Task: estimate the B3LYP-D4/C-PCM with no outer waters result for [In(OH)4]- (solvent: water) (tetrahedral, singlet).
Answer: shortest In–OH bond length 2.077 angstrom and largest In–O(hydroxido) bond distance 2.085 angstrom